Computed values

| crystal | space group | system | method | remark | result |
|---|---|---|---|---|---|
| monoclinic ZrO2 | - | Os dopant on a Zr site, N↑ − N↓ equivalent to 2 μB at q = +2 and 3 μB at q = +1 | DFT-r2SCAN | a lower electronic state was found; the host also self-traps holes; such energies were too low in their lab check | vertical photoionization energy (hole release from charge +2) 2.48 eV |
| quartz (SiO2) | P3221 | interstitial H complexed with a Ga dopant on a Si site, N↑ − N↓ equivalent to 0 μB at q = 0 and 1 μB at q = -1 | DFT-r2SCAN | it has rearranged away from the named sites; one charge is never the lowest (negative U); such energies were too low in their lab check | vertical photoionization energy (electron release from charge -1) 2.96 eV; vertical emission energy if radiative (hole capture at charge -1) 3.64 eV |
| monoclinic Ga2O3 | - | Li dopant on a Ga site, 4-coordinate Ga site, mean Ga–O bond length 1.84 Å, spin-only moments 3 μB (charge +1) and 2 μB (charge 0), charge 0 in a higher-lying local minimum | DFT-r2SCAN | the spin is unsure; the host also self-traps holes; such energies were too low in their lab check | vertical photoionization energy (hole release from charge +1) 0.95 eV |
| monoclinic HfO2 | P21/c | vacant O site complexed with a Nb dopant on a Hf site, 3-coordinate O site, mean O–Hf bond length 2.08 Å, spin-only moments 1 μB (charge -2) and 2 μB (charge -3), charge -2 in a higher-lying local minimum | DFT-r2SCAN | the spin is unsure; such energies were too low in their lab check | vertical photoionization energy (electron release from charge -3) 0.82 eV |
| β-Si3N4 | - | Se dopant on a N site, 3-coordinate N site, mean N–Si bond length 1.74 Å, spin-only moments 0 μB (charge +1) and 1 μB (charge 0), charge 0 in a higher-lying local minimum | DFT-HSE06 | one charge is never the lowest (negative U); such energies were too low in their lab check | vertical photoionization energy (electron release from charge 0) 2.94 eV; vertical emission energy if radiative (hole capture at charge 0) 2.83 eV |
| wurtzite GaN | - | vacant N site complexed with a Sc dopant on a Ga site, N↑ − N↓ equivalent to 1 μB at q = 0 and 2 μB at q = -1 | DFT-r2SCAN | the spin is unsure; one charge would lose its carrier to a band; such energies were too low in their lab check | vertical photoionization energy (electron release from charge -1) 0.45 eV; vertical emission energy if radiative (hole capture at charge -1) 1.92 eV |
| InGaZnO4 | P2/m | vacant O site complexed with a Si dopant on a Ga site, ordered cation arrangement, O site bonded to 1 Ga and 3 In at 2.15 Å on average, net magnetization 0 μB (q = +3), 1 μB (q = +2) | HISS | one charge is never the lowest (negative U); the pair isn't bound at some charges; such values missed their lab check | vertical photoionization energy (electron release from charge +2) 1.68 eV; vertical emission energy if radiative (hole capture at charge +2) 2.36 eV |
| c-Si | - | interstitial H complexed with interstitial C, N↑ − N↓ equivalent to 1 μB at q = 0 and 0 μB at q = -1 | DFT-r2SCAN | one charge would lose its carrier to a band; such energies were too low in their lab check | vertical photoionization energy (electron release from charge -1) 0.14 eV; vertical emission energy if radiative (hole capture at charge -1) 0.64 eV |
| 4H-SiC | P63mc | vacant C site complexed with a Mg dopant on a Si site, at the hexagonal C site and the quasi-cubic Si site, total magnetic moment 1 μB (charge -1) and 0 μB (charge -2), metastable state of charge -1 | DFT-HSE06 | such energies were too low in their lab check | vertical photoionization energy (electron release from charge -2) 0.78 eV; vertical emission energy if radiative (hole capture at charge -2) 2.36 eV |